First-principles data

With TM, we obtain for trigonal Ga₃BN₂P₂ (space group P3m1, No. 156) a volume of 13.5 Å³/atom.
Calculations on Ti2NiAu (space group P4mm) with PBEsol yield an elastic Debye temperature of 350.7 K.
Calculations on rhombohedral Pt-Ag compound Pt₄Ag (space group R3̄m, No. 166) with PET-OMat-S (machine-learned potential) yield a lowest optical phonon at the zone centre (negative if imaginary) of 29.75 cm⁻¹.
Calculations on wurtzite MgSe (space group P6₃mc, No. 186) with r²SCAN+D3(BJ)-ATM yield a static permittivity of 6.7.